Simulation summary

DFT-r2SCAN gives Nb$_{3}$Pd$_{2}$Cu (#123) a reflectivity for light of wavelength 450 nm of 49 %, a reflectivity for light of wavelength 550 nm of 60 %, a reflectivity for light of wavelength 633 nm of 68 % and a reflectivity for light of wavelength 650 nm of 69 %.
r2SCAN+rVV10 shifted to the HSE06 gap gives Li$_{2}$LaNpTe$_{4}$ (#10) a calculated blueshift of the absorption onset from the bandgap of 0.35 eV, an absorption threshold for vertical transitions at α = 10 μm⁻¹ of 2.32 eV, a direct absorption coefficient at 589 nm of 6.0 per μm and an ideal solar cell efficiency η (thickness L = 0.5 μm, direct absorption) of 22.0 %.
DFT-r2SCAN gives CuAu$_{14}$Ga (#38) a calculated fundamental gap including spin–orbit effects of 0.00 eV.
DFT-r2SCAN gives Ni2Cu3 (R-3m) an average QTAIM charge of Ni of -0.05 e and an average QTAIM charge of Cu of 0.04 e.